{"compound": "Mn2CoZn", "space_group": "P4mm", "system": "(110) surface, 6.0 Å thick", "method": "HISS", "computed band gap E_g [eV]": 0.00}
{"compound": "Mg2Y3Sc", "system": "slab model of the (101) surface, thickness ≈ 14 Å, indexed as {301} in the underlying tetragonal cell, Li substituted for the outermost Mg", "method": "DFT (PBEsol)", "computed band gap E_g [eV]": 0.00}
{"compound": "GaAl2BP4", "space_group": "P3m1", "system": "(11-20) surface, 3.7 Å film", "method": "r2SCAN meta-GGA", "computed band gap E_g [eV]": 1.62}
{"compound": "Co3CuSn6", "space_group": "P3m1", "method": "DFT (PBEsol)", "computed band gap E_g [eV]": 0.00}
{"compound": "Rb2LiCrI6", "system": "slab model of the (10-10) surface, approximately 14 Å thick, indexed in the ordered unit cell, with Br on the outermost I sites", "method": "PBEsol+DMFT", "computed band gap E_g [eV]": 1.59}
{"compound": "V", "system": "(0001) film, about 11 Å thick", "method": "HSE06 hybrid DFT", "computed band gap E_g [eV]": 0.00}
{"compound": "TlCrVI6", "space_group": "P312", "system": "(11-20) surface, 3.5 Å thick", "method": "HISS", "remark": "doubtful: a label or description may not fit the structure that was computed", "computed band gap E_g [eV]": 3.04}
{"compound": "Ag2CdSiSeTe3", "space_group": "Cm", "method": "HISS+SOC", "computed band gap E_g [eV]": 1.27}
{"compound": "Au3Ag2In", "space_group": "Pmmn", "method": "HSE06 hybrid DFT", "computed band gap E_g [eV]": 0.00}
{"compound": "LaIrSbO", "space_group": "P4/nmm", "system": "(100) surface, 10.5 Å thick", "method": "HSE06 hybrid DFT", "computed band gap E_g [eV]": 0.00}
{"compound": "W6Ag", "space_group": "C2/m", "method": "HSE06 hybrid DFT", "computed band gap E_g [eV]": 0.00}
{"compound": "SrBiO2Br", "space_group": "P21/m", "system": "(010) surface, 4.2 Å film", "method": "DFT-LDA", "computed band gap E_g [eV]": 3.07}